DFT results

According to G₀W₀@PBEsol, Mn2C in Pnnm has an electron lifetime at 2 eV (G0W0 on PBEsol) of 3.2 fs, an inelastic mean free path λ for electrons at 2 eV from one-shot GW with a PBEsol starting point of 0.7 nm, an inelastic mean free path λ for electrons at 5 eV from one-shot GW with a PBEsol starting point of 0.4 nm, a quasihole lifetime at 2 eV from one-shot GW on top of PBEsol of 2.3 fs, a hole IMFP at 2 eV from PBEsol-based G0W0 of 0.4 nm and a majority/minority spin ratio of the hot-electron mean free path at 2 eV from one-shot GW on top of PBEsol of 4.9.
At the r²SCAN+rVV10 level, Ge2SiTe3 in P3m1 shows a net spin moment of 0.0 μB per atom.
At the r²SCAN+rVV10 level, TiO(SeO3) in Pc shows a G of 34 GPa and a Young's modulus of 83 GPa.
At the r²SCAN level, Cu2Be11Te12 in P3m1 shows a net spin moment of 0.0 μB per atom.
According to a learned potential, harmonic, on a structure that the potential relaxed and DFT didn't, metallic silver in P-3c1 has a lowest Γ-point optical phonon frequency from a machine-learned potential (negative if imaginary) of 7 cm-1, an ω_max(Γ) (MLIP, no LO-TO splitting) of 184 cm-1, a lowest cell-doubling zone-boundary phonon frequency (MLIP, imaginary modes shown as negative) of 4 cm-1, a most negative phonon frequency (MLIP, 0 if no imaginary modes) of 0 cm-1, a highest phonon wavenumber calculated with a machine-learning force field of 184 cm-1 and a MLIP-predicted mean phonon wavenumber of 114 cm-1.
According to r²SCAN, TaW2Si4N9 in P3m1 has a mean atomic volume of 10 Å^3/atom.
At the r²SCAN level, Na3PO4 in R3c shows a G of 30.3 GPa and a Young's modulus of 75.7 GPa.
At the r²SCAN+DMFT at 600 K with no U on the anions level, NbMoO4 in P2/c shows a photon energy at α = 5 × 10⁴ cm⁻¹ for an insulator in DMFT of 1.3 eV, a solar absorptance αs of a 200 nm thick film (DMFT) of 67 %, an α_DMFT(λ = 633 nm) of 9.8 per μm and a DMFT reflectance at 633 nm of 24 %.
At the r²SCAN level, Ni2MnS3 in P6_3/mmc shows a mass per unit volume of 4.96 g/cm3, an energy relative to the most stable decomposition products of 30 meV per atom and an atomisation energy per atom of 4.23 eV atom⁻¹.
At the r²SCAN+U level, Sr3Fe2TeO9 in P-3m1 shows a bulk modulus B of 151 GPa.
At the r²SCAN level, barium metaniobate in Amm2 shows a net spin moment of 0.0 μB per atom.
At the HSE06 level, Be2Ga3BO8 in R3 shows a computed VBM–CBM gap of 5.6 eV.